DFT results

Calculations on the neutral V_K defect in KB2TaO6 (space group Pmn21) (40-site supercell) with AM05 yield a net μ_spin per cell of 0.986 μ_B and a largest local magnetic moment (spin contribution) of 0.108 μ_B.
With AM05, we obtain for the Si_B defect (site 2 of 4) in Ga3AlB4N8 (space group P3m1) (25% Si doping) (remark: doubtful) a net μ_spin per cell of 0.284 μ_B and a largest local magnetic moment (spin contribution) of 0.114 μ_B.
Calculations on the N_O defect (6-fold site) in Ca6PtO8 (space group Fm-3m) (1 out of 32) with DFT (PBEsol) yield a net μ_spin per cell of 0.999 μ_B and a largest local magnetic moment (spin contribution) of 0.320 μ_B.
Calculations on the neutral V_Ga defect (site 3 of 4) in Ga4AlP2As3 (space group P1) (30-site supercell) with DFT-LDA (remark: doubtful) yield a net μ_spin per cell of 0.469 μ_B and a largest local magnetic moment (spin contribution) of 0.054 μ_B.
Calculations on the As_O defect (site 3 of 3) in Ba5Ta4O15 (space group P-3m1) (1 out of 15) with DD-r2SCANH (remark: doubtful) yield a net μ_spin per cell of 0.000 μ_B and a largest local magnetic moment (spin contribution) of 0.000 μ_B.
With SCAN+rVV10, we obtain for the P_Te defect in La2TeH4 (space group R-3m) (14.3% P doping) a net μ_spin per cell of 1 μ_B and a largest local magnetic moment (spin contribution) of 0.252 μ_B.
Calculations on the neutral B_i defect in NaBH3 (space group P-1) (60-site supercell) with TASK yield a net μ_spin per cell of 1 μ_B and a largest local magnetic moment (spin contribution) of 0.231 μ_B.
With optB88-vdW, we obtain for Sn substituting for Al (site 4 of 4) in InAl2PAs2 (space group P3m1) (1 in 16) (remark: doubtful: the moment doesn't fit the electron count, so bands are partly filled on this k-mesh) a net μ_spin per cell of 0.556 μ_B and a largest local magnetic moment (spin contribution) of 0.086 μ_B.
Calculations on the neutral V_Hf defect in Hf3S5Te (space group P31m) (54-site supercell) with DFT (PBEsol) (remark: doubtful: the cell, or its vacuum, may be too small for this result) yield a net μ_spin per cell of 0.000 μ_B and a largest local magnetic moment (spin contribution) of 0.000 μ_B.
Calculations on the neutral Cu_i defect in NiMoF6 (space group R-3) (32-site supercell) with r2SCAN+rVV10 yield a net μ_spin per cell of 1 μ_B.
Calculations on the neutral V_O defect (site 2 of 3) in La2ScFeO6 (space group P-1) (30-site supercell) with r2SCAN+rVV10 (remark: not the ground state) yield a net μ_spin per cell of 13 μ_B and a largest local magnetic moment (spin contribution) of 3.823 μ_B.
Calculations on the Ge_Ga defect (next to 5 Ga) in CePdGa6 (space group P4/mmm) (1 out of 24) with r2SCAN meta-GGA (remark: doubtful: the cells may be in different spin or electronic states, so their differences needn't come from the stated change) yield a net μ_spin per cell of 3.946 μ_B.
Calculations on the As_Te defect in CuAlSTe (space group Cc) (1 out of 10) with DFT (PBEsol) (remark: doubtful) yield a net μ_spin per cell of 0.269 μ_B and a largest local magnetic moment (spin contribution) of 0.032 μ_B.
Calculations on Fe substituting for Si (site 1 of 2) in two-layer pseudowollastonite (CaSiO3) (space group C2/c) (1 in 6) with r2SCAN+rVV10 yield a net μ_spin per cell of 4 μ_B and a largest local magnetic moment (spin contribution) of 2.935 μ_B.
With r2SCAN meta-GGA, we obtain for Sb substituting for S in MnS (space group Cmc21) (1 in 16) (remark: doubtful) a net μ_spin per cell of 0.261 μ_B and a largest local magnetic moment (spin contribution) of 4.129 μ_B.
Calculations on the As_Si defect in Sn3Ge8Si (space group P3m1) (1 out of 4) with HSE12 (remark: doubtful) yield a net μ_spin per cell of 0.000 μ_B and a largest local magnetic moment (spin contribution) of 0.000 μ_B.
With r2SCAN meta-GGA, we obtain for the neutral V_Ga defect (next to 4 Sb) in In5Ga2AsSb6 (space group Cm) (42-site supercell) (remark: doubtful: the moment doesn't fit the electron count, so bands are partly filled on this k-mesh) a net μ_spin per cell of 1.209 μ_B and a largest local magnetic moment (spin contribution) of 0.172 μ_B.
With DFT-LDA, we obtain for the neutral Cd_Te defect (site 2 of 4) in Cd2STe (space group R3m) (48-site supercell) (remark: doubtful) a net μ_spin per cell of 0.000 μ_B.
Calculations on the neutral V_P defect (site 4 of 5) in B6P5As (space group Cm) (24-site supercell) with r2SCAN+rVV10 yield a net μ_spin per cell of 1 μ_B and a largest local magnetic moment (spin contribution) of 0.340 μ_B.
Calculations on the P_Se defect in In2SeS (space group P-6m2) (12.5% P doping) with r2SCAN+rVV10 (remark: doubtful: the moment doesn't fit the electron count, so bands are partly filled on this k-mesh) yield a net μ_spin per cell of 0.781 μ_B and a largest local magnetic moment (spin contribution) of 0.134 μ_B.
With r2SCAN+D3(BJ), we obtain for a neutral Ba vacancy in BaPb2I6 (space group R-3m) (36-atom cell) a net μ_spin per cell of 1.985 μ_B and a largest local magnetic moment (spin contribution) of 0.179 μ_B.
Calculations on vanadium replacing Ca in CaAl2O4 (space group P21/m) (1 out of 4) with TASK yield a net μ_spin per cell of 2.999 μ_B and a largest local magnetic moment (spin contribution) of 2.771 μ_B.
Calculations on the neutral Sb_Al defect (next to 4 Sb) in Ga2Al4AsSb5 (space group C2) (36-site supercell) with mBEEF yield a net μ_spin per cell of 0.001 μ_B and a largest local magnetic moment (spin contribution) of 0.000 μ_B.
With HSE06 hybrid DFT, we obtain for the Na_Cd defect in wurtzite-stannite Cu2CdSiS4 (1 out of 4) (remark: doubtful) a net μ_spin per cell of 0.000 μ_B and a largest local magnetic moment (spin contribution) of 0.000 μ_B.
Calculations on the Bi_Te defect in BaH2TeO2F4 (space group Pmn21) (1 out of 4) with DFT (PBEsol) yield a net μ_spin per cell of 1 μ_B and a largest local magnetic moment (spin contribution) of 0.143 μ_B.
With DFT (PBEsol), we obtain for the Ni_Al defect (6-fold site) in CaAl2SiO6 (space group Cc) (1 out of 8) a net μ_spin per cell of 1 μ_B and a largest local magnetic moment (spin contribution) of 0.776 μ_B.
Calculations on a neutral Cs vacancy (5-fold site) in Cs3MnO3 (space group P1) (28-atom cell) with r2SCAN meta-GGA yield a net μ_spin per cell of 1 μ_B and a largest local magnetic moment (spin contribution) of 3.185 μ_B.
Calculations on the Nb_Sn defect in stannite Ag2ZnSnS4 (1 out of 4) with DFT (PBEsol) (remark: doubtful: the moment doesn't fit the electron count, so bands are partly filled on this k-mesh) yield a net μ_spin per cell of 0.556 μ_B and a largest local magnetic moment (spin contribution) of 0.313 μ_B.
Calculations on the neutral Al_P defect (site 3 of 3) in Ga5AlP3Sb3 (space group Pmm2) (24-site supercell) with r2SCAN meta-GGA (remark: doubtful: the moment doesn't fit the electron count, so bands are partly filled on this k-mesh) yield a net μ_spin per cell of 0.815 μ_B and a largest local magnetic moment (spin contribution) of 0.150 μ_B.
Calculations on a neutral As-on-Cr antisite in Cu2Cr3AsS8 (space group R-3m) (28-atom cell) with HISS yield a net μ_spin per cell of 12.99 μ_B and a largest local magnetic moment (spin contribution) of 2.866 μ_B.
Calculations on the Sb_Ge defect (site 1 of 2) in Al2Ge2O7 (space group P21/m) (1 out of 8) with mTASK yield a net μ_spin per cell of 1 μ_B and a largest local magnetic moment (spin contribution) of 0.303 μ_B.
With r2SCAN+rVV10, we obtain for a neutral Cl vacancy (2-fold site) in NbCl3Br (space group C2/m) (30-atom cell) a net μ_spin per cell of 1 μ_B and a largest local magnetic moment (spin contribution) of 0.150 μ_B.